- amorphous In-Ga-Zn-O (In:Ga:Zn = 4:1:1), In atom (bonded to 5 O; 3.92 Å from the defect) at an O vacancy (charge +2; the missing O was bonded to 2 In and 1 Ga; nearest metals In at 2.1 Å, In at 2.2 Å, Ga at 2.2 Å, In at 3.2 Å and In at 3.9 Å): r2SCAN meta-GGA (remark: not checked against measurements; a learned potential made the glass; without the cell's charged background, about 0.2 eV higher per unit of positive charge; with the core hole its sign may differ) initial-state chemical shift of the In 1s binding energy from its mean in the defect-free film 0.35 eV, initial-state indium 1s core-electron binding energy minus that of the same atom without the defect 0.06 eV
- α-Al2O3 (R-3c, #167), aluminum vacancy (VAl), charge state -2, total spin 1/2, approximate point group C1: PBEsol on HSE06 geometries sum of Al atomic spin populations -0.01 electrons, sum of O atomic spin populations 1.01 electrons
- CHC adsorbed on Al-terminated θ-CuAl2(001): rev-vdW-DF2 (remark: the surface itself rearranges) net Bader charge of the adsorbate -2.52 e, adsorption-induced work function shift Δφ for a surface area of 1.46 nm² per adsorbate 0.05 eV, largest harmonic frequency of the adsorbed species 2888 1/cm
- o-HfO2 (Pca21, #29), fluorine interstitial (F_{i}): r2SCAN with HSE06 band edges (remark: a lower state may be missing; the host's gap may be too narrow; the carriers probably lie mostly on the host's atoms) (−1/+1) transition level above the valence band 1.59 eV, (−1/+1) transition level below the conduction band 4.50 eV
- near-interfacial oxygen vacancy in the Al2O3/Si(001) system, 0.2 Å into the amorphous Al2O3 from interface 1, the upper (001) face of Si against Al2O3, total charge +1, reaction: H in the O vacancy → the vacancy + H on a nearby anion: r2SCAN + harmonic transition-state theory (remark: one path at one site in one model; more than one step, with one saddle converged; only H's modes are counted; no tunnelling; not checked against measurements) forward H/D kinetic isotope effect at 125 °C 2.4, forward H/D kinetic isotope effect at 400 °C 1.8, KIE (kH/kD) of the reverse reaction at 125 °C 5.9, KIE (kH/kD) of the reverse reaction at 400 °C 2.9
- C at the coincidence interface of Cu(111) with C-terminated 3C-SiC(-1-1-1), area per solute 0.72 nm², supercell with 13:9 surface cells, rotation angle 13.9°, in-plane strains in SiC of -1.4% and -1.4%: DFT (PBEsol) (remark: the same calculation in r2SCAN missed its lab check; an idealized interface, with no sites tried inside the SiC) Rice-Wang change in cleavage work per impurity atom (negative when embrittling), impurity left on the Cu side of the cleaved interface -0.14 eV
- gaseous SiH2(OSiMe3), name: dihydrido(trimethylsiloxo)silicon: binary-encounter-Bethe (BEB) theory on Hartree-Fock orbitals with an ωB97M-V threshold (remark: not checked against measurements) total electron-impact ionization cross section at the peak 16.6 Å², energy of the electron-impact ionisation cross-section maximum 72 eV
- an isolated pair of neutral C and Cr atoms, lowest electronic state found, spin-unrestricted: scalar-relativistic r2SCAN ⟨S²⟩ value at R = 0.8 Å 6.00, ⟨S²⟩ value at R = 0.9 Å 2.25, ⟨S²⟩ value at R = 1 Å 2.11, ⟨S²⟩ value at R = 1.1 Å 2.09, ⟨S²⟩ value at R = 1.2 Å 2.06, ⟨S²⟩ value at R = 1.3 Å 2.19